DFT results

AlScLa2O6 [P4/mmm], P = 7.5 GPa by HSE03 -> theoretical lowest direct band-gap energy E_dir 4.193 eV